formula & space group & functional & formation energy [eV per atom] \\
\hline
YCo₃Al₂ & #191 & r2SCAN & -0.31 \\